Simulation summary

According to r2SCAN+rVV10, an unsupported 8-cation-layer (101) slab cleaved from ferroelectric o-ZrO₂ (Pca21) (polarization along c, NH substituted for O on both surfaces, 1 per surface per 37 Å² cell) (remark: not checked against measurements; includes the effect of the field from its faces' net charge; it may have no barrier to the lower form; only metastable) has a magnitude of the excess shear stress per face along the 5.06 Å cell edge of 0.23 N/m.